DFT results

C10H10Br4I2N2O2U (P-1); hybrid DFT (HSE06); calculated E_gap: 3.5 eV
Li3RuO4 (P2/c); DFT (r2SCAN); dE_g/dP: -10.6 meV/GPa; calculated change in band gap per unit volumetric strain: 1.04 eV; calculated V(∂Eg^dir/∂V): 1.14 eV; d(log moment)/d(log volume): 0.00; bulk modulus (K): 98.9 GPa
NiGa2Se4 (P1); DFT (r2SCAN); bulk modulus B: 42 GPa
Rb2Cu2NiF6 (C2/m); r2SCAN+U shifted to the HSE06 gap; direct-transition absorption onset at α = 1 × 10⁴ cm⁻¹: 3.89 eV; calculated absorption onset relative to the band gap: 0.54 eV; direct-transition absorption onset at α = 10 × 10⁴ cm⁻¹: 4.02 eV; α at 589 nm (direct transitions only): 0.00 per μm; photovoltaic efficiency limit of a 0.5 μm film from direct optical transitions: 0.5 %